With r2SCAN, we obtain for the osmium beryllium silicide OsBeSi (Fdd2) a net moment of 0.00 μB/atom.